compound; symmetry; case; method; remark; ⁶⁹Ga isotropic hyperfine coupling [MHz]; axial hyperfine coupling constant b of ⁶⁹Ga (with A∥ = a + 2b) [MHz]
wurtzite GaN; P63mc; As on N's site next to interstitial F, charge 0, spin 1/2, about Cs symmetry, nucleus: Ga with 4 N at 1.97 to 2.01 Å and 1 F at 2.04 Å, 3.79 Å from the atom with the most spin, mean of 2 alike; DD-PBE0 on HSE06 geometries; "this charge is never the stable one; the isotropic part lacks core polarization"; -12.6; 0.47